Q: What does r2SCAN+rVV10 give for the YSc₃Ni₄(101̄0) surface (R3̄m) (slab thickness = 6.4 Å)?
A: The vacuum work function is 3.3 eV.